Computed values

rev-vdW-DF2 with HSE06 band edges gives Zn_{i} in bromellite (BeO) (Δμi = 0 for all elements, relative to the elemental phases) (remark: a lower state may be missing; the guest may have taken a host atom's site; not checked against measurements) a formation energy (EF = Eg/2) of 8.87 eV and a thermodynamically stable charge state at EF = E_VBM + Eg/2 of 2 e. HSE06 gives Er on C's site in C (space group Fd-3m) (with the pure elements as reservoirs) (remark: not converged with the cell's size; the guest's 4f shell is frozen; not checked against measurements) a formation energy (EF = Eg/2) of 16.08 eV, a thermodynamically stable charge state at EF = E_VBM + Eg/2 of -1 e, a formation energy in the +2 charge state with the Fermi level at the valence band maximum of 15.27 eV, a formation energy in the +1 charge state with the Fermi level at the valence band maximum of 15.44 eV, a formation energy in the 0 charge state with the Fermi level at the valence band maximum of 16.45 eV and a formation energy in the -1 charge state with the Fermi level at the valence band maximum of 18.73 eV. r²SCAN+rVV10 with HSE06 band edges predicts that Ge_{Se} in 2H-MoSe2 (space group P63/mmc, No. 194) (Δμi = 0 for all elements, relative to the elemental phases) (remark: not checked against measurements) has a formation energy (EF = Eg/2) of 2.68 eV and a thermodynamically stable charge state at EF = E_VBM + Eg/2 of -1 e. r²SCAN with HSE06 band edges gives Nb_{Hf} in tetragonal HfO2 (space group P42/nmc, No. 137) (Δμi = 0 for all elements, relative to the elemental phases) (remark: not checked against measurements) a formation energy (EF = Eg/2) of 2.44 eV and a thermodynamically stable charge state at EF = E_VBM + Eg/2 of 1 e. r²SCAN with HSE06 band edges predicts that As on O's site in ZrO2 (space group Pca21) (on the 4a site with 3 Zr + 1 O neighbours at a mean 2.23 Å, with the pure elements as reservoirs) (remark: not checked against measurements) has a formation energy (EF = Eg/2) of 8.69 eV and a thermodynamically stable charge state at EF = E_VBM + Eg/2 of 1 e. r²SCAN with HSE06 band edges predicts that Pb_{Si} in sinoite (Si2ON2) (Δμi = 0 for all elements, relative to the elemental phases) (remark: not converged with the cell's size; not checked against measurements) has a formation energy (EF = Eg/2) of 7.33 eV and a thermodynamically stable charge state at EF = E_VBM + Eg/2 of 0.00 e. r²SCAN+rVV10 with HSE06 band edges gives Mo_{Al} in cubic In3AlAs4 (space group P-43m, No. 215) (ordered alloy, elemental reference states for all atomic chemical potentials) (remark: not checked against measurements) a formation energy (EF = Eg/2) of 2.51 eV and a thermodynamically stable charge state at EF = E_VBM + Eg/2 of 1 e. r²SCAN with HSE06 band edges predicts that interstitial Na in ferroelectric LiNbO3 (space group R3c) (with the pure elements as reservoirs) (remark: a lower state may be missing; the guest may have taken a host atom's site; not checked against measurements) has a formation energy (EF = Eg/2) of -1.71 eV and a thermodynamically stable charge state at EF = E_VBM + Eg/2 of 1 e. rev-vdW-DF2 with HSE06 band edges gives Cl_{As} in zinc blende GaAs (space group F-43m, No. 216) (Δμi = 0 for all elements, relative to the elemental phases) (remark: not checked against measurements) a formation energy (EF = Eg/2) of 0.69 eV and a thermodynamically stable charge state at EF = E_VBM + Eg/2 of 2 e. r²SCAN with HSE06 band edges gives Zn on Ti's site in anatase TiO2 (space group I41/amd) (with the pure elements as reservoirs) (remark: not checked against measurements) a formation energy (EF = Eg/2) of 7.68 eV and a thermodynamically stable charge state at EF = E_VBM + Eg/2 of -2 e. rev-vdW-DF2 with HSE06 band edges predicts that Cu on Al's site in α-AlF3 (space group R-3c) (with the pure elements as reservoirs) (remark: not checked against measurements) has a formation energy (EF = Eg/2) of 8.71 eV and a thermodynamically stable charge state at EF = E_VBM + Eg/2 of -1 e. r²SCAN with HSE06 band edges predicts that Nb_{Si} in β-Si3N4 (space group P63/m, No. 176) (Δμi = 0 for all elements, relative to the elemental phases) (remark: not checked against measurements) has a formation energy (EF = Eg/2) of 2.81 eV and a thermodynamically stable charge state at EF = E_VBM + Eg/2 of 0.00 e. r²SCAN+rVV10 with HSE06 band edges predicts that B on Se's site in monoclinic As2Se3 (space group P21/c) (on the 4e site with 2 As neighbours at a mean 2.41 Å, with the pure elements as reservoirs) (remark: a lower state may be missing; not checked against measurements) has a formation energy (EF = Eg/2) of 1.74 eV and a thermodynamically stable charge state at EF = E_VBM + Eg/2 of -1 e. rev-vdW-DF2 with HSE06 band edges predicts that Cr_{i} in zincite (ZnO) (Δμi = 0 for all elements, relative to the elemental phases) (remark: a lower state may be missing; an unsure finite-size correction; not checked against measurements) has a formation energy (EF = Eg/2) of 0.52 eV and a thermodynamically stable charge state at EF = E_VBM + Eg/2 of 3 e. HSE06 predicts that Pd_{C} in 3C-SiC (space group F-43m, No. 216) (Δμi = 0 for all elements, relative to the elemental phases) (remark: a hybrid suits this metal reservoir poorly; not checked against measurements) has a formation energy (EF = Eg/2) of 3.51 eV, a thermodynamically stable charge state at EF = E_VBM + Eg/2 of 2 e, a formation energy in the +2 charge state with the Fermi level at the valence band maximum of 1.29 eV, a formation energy in the +1 charge state with the Fermi level at the valence band maximum of 2.96 eV and a formation energy in the 0 charge state with the Fermi level at the valence band maximum of 4.96 eV. r²SCAN with HSE06 band edges predicts that B_{Sr} in cubic perovskite SrTiO3 (Δμi = 0 for all elements, relative to the elemental phases) (remark: not checked against measurements) has a formation energy (EF = Eg/2) of 2.55 eV and a thermodynamically stable charge state at EF = E_VBM + Eg/2 of 1 e. HSE06 gives O_{i} in wurtzite AlN (space group P63mc, No. 186) (Δμi = 0 for all elements, relative to the elemental phases) (remark: a lower state may be missing; not checked against measurements) a formation energy (EF = Eg/2) of 1.47 eV, a thermodynamically stable charge state at EF = E_VBM + Eg/2 of 0.00 e, a formation energy in the +1 charge state with the Fermi level at the valence band maximum of 0.37 eV, a formation energy in the 0 charge state with the Fermi level at the valence band maximum of 1.47 eV and a formation energy in the -2 charge state with the Fermi level at the valence band maximum of 8.08 eV. HSE06 predicts that Zr on Si's site in zinc-blende GeSi (space group F-43m) (with the pure elements as reservoirs) (remark: a hybrid suits this metal reservoir poorly; not checked against measurements) has a formation energy (EF = Eg/2) of 1.99 eV, a thermodynamically stable charge state at EF = E_VBM + Eg/2 of 0.00 e and a formation energy in the 0 charge state with the Fermi level at the valence band maximum of 1.99 eV. r²SCAN with HSE06 band edges predicts that Al_{Hf} in triclinic HfZrO4 (space group P-1, No. 2) (ordered alloy, elemental reference states for all atomic chemical potentials) (remark: not checked against measurements) has a formation energy (EF = Eg/2) of 3.69 eV and a thermodynamically stable charge state at EF = E_VBM + Eg/2 of -1 e. rev-vdW-DF2 with HSE06 band edges predicts that Cl_{O} in monoclinic WO3 (space group P21/c, No. 14) (occupying the 4e lattice site, which has 2 tungsten nearest neighbours at 1.97 Å on average, with atoms exchanged with the pure elemental phases) (remark: not converged with the cell's size; not checked against measurements) has a formation energy (EF = Eg/2) of 0.93 eV and a thermodynamically stable charge state at EF = E_VBM + Eg/2 of 1 e. r²SCAN+rVV10 with HSE06 band edges predicts that Rh on B's site in h-BN (space group P63/mmc) (with the pure elements as reservoirs) (remark: not converged with the cell's size; not checked against measurements) has a formation energy (EF = Eg/2) of 7.52 eV and a thermodynamically stable charge state at EF = E_VBM + Eg/2 of 0.00 e. rev-vdW-DF2 with HSE06 band edges gives Sn_{Mg} in rutile MgF2 (space group P42/mnm, No. 136) (Δμi = 0 for all elements, relative to the elemental phases) (remark: not checked against measurements) a formation energy (EF = Eg/2) of 5.72 eV and a thermodynamically stable charge state at EF = E_VBM + Eg/2 of 0.00 e. rev-vdW-DF2 with HSE06 band edges gives Cu_{i} in 2H-MoS2 (space group P63/mmc, No. 194) (Δμi = 0 for all elements, relative to the elemental phases) (remark: a lower state may be missing; not checked against measurements) a formation energy (EF = Eg/2) of 1.00 eV and a thermodynamically stable charge state at EF = E_VBM + Eg/2 of 1 e. HSE06 gives Y on Ti's site in tetragonal PbTiO3 (space group P4mm) (with the pure elements as reservoirs) (remark: a hybrid suits this metal reservoir poorly; not checked against measurements) a formation energy (EF = Eg/2) of 0.32 eV, a thermodynamically stable charge state at EF = E_VBM + Eg/2 of -1 e and a formation energy in the -1 charge state with the Fermi level at the valence band maximum of 1.90 eV. rev-vdW-DF2 with HSE06 band edges predicts that As_{F} in rhombohedral YOF (space group R-3m, No. 166) (Δμi = 0 for all elements, relative to the elemental phases) (remark: not checked against measurements) has a formation energy (EF = Eg/2) of 10.28 eV and a thermodynamically stable charge state at EF = E_VBM + Eg/2 of 1 e. rev-vdW-DF2 with HSE06 band edges predicts that Mg on Ge's site in α-GeTe (space group R3m) (with the pure elements as reservoirs) (remark: not checked against measurements) has a formation energy (EF = Eg/2) of -1.25 eV and a thermodynamically stable charge state at EF = E_VBM + Eg/2 of 0.00 e. r²SCAN with HSE06 band edges gives Mg_{i} in beta-Ga2O3 (Δμi = 0 for all elements, relative to the elemental phases) (remark: a lower state may be missing; not checked against measurements) a formation energy (EF = Eg/2) of -1.93 eV and a thermodynamically stable charge state at EF = E_VBM + Eg/2 of 2 e. r²SCAN with HSE06 band edges predicts that interstitial N in zinc-blende ZnSe (space group F-43m) (with the pure elements as reservoirs) (remark: a lower state may be missing; not checked against measurements) has a formation energy (EF = Eg/2) of 3.75 eV and a thermodynamically stable charge state at EF = E_VBM + Eg/2 of 0.00 e. r²SCAN with HSE06 band edges gives N_{P} in zinc blende GaP (Δμi = 0 for all elements, relative to the elemental phases) (remark: not checked against measurements) a formation energy (EF = Eg/2) of 1.16 eV and a thermodynamically stable charge state at EF = E_VBM + Eg/2 of 0.00 e. HSE06 gives Al_{Y} in cubic Y2O3 (Wyckoff site 8a, coordination number 6 with O ligands, mean distance 2.28 Å, each chemical potential equal to the energy per atom of the pure element) (remark: a hybrid suits this metal reservoir poorly; not checked against measurements) a formation energy (EF = Eg/2) of 3.30 eV, a thermodynamically stable charge state at EF = E_VBM + Eg/2 of 0.00 e, a formation energy in the +4 charge state with the Fermi level at the valence band maximum of 0.83 eV, a formation energy in the +3 charge state with the Fermi level at the valence band maximum of 1.17 eV, a formation energy in the +2 charge state with the Fermi level at the valence band maximum of 1.52 eV and a formation energy in the 0 charge state with the Fermi level at the valence band maximum of 3.30 eV. rev-vdW-DF2 with HSE06 band edges gives Si on Al's site in zinc-blende AlAs (space group F-43m) (with the pure elements as reservoirs) (remark: not checked against measurements) a formation energy (EF = Eg/2) of 1.19 eV and a thermodynamically stable charge state at EF = E_VBM + Eg/2 of 1 e. HSE06 predicts that Ta_{Ba} in tetragonal perovskite BaTiO3 (Δμi = 0 for all elements, relative to the elemental phases) (remark: the perfect host is probably unstable at 0 K; a hybrid suits this metal reservoir poorly; not checked against measurements) has a formation energy (EF = Eg/2) of -0.20 eV, a thermodynamically stable charge state at EF = E_VBM + Eg/2 of 3 e, a formation energy in the +3 charge state with the Fermi level at the valence band maximum of -5.25 eV and a formation energy in the +2 charge state with the Fermi level at the valence band maximum of -2.19 eV.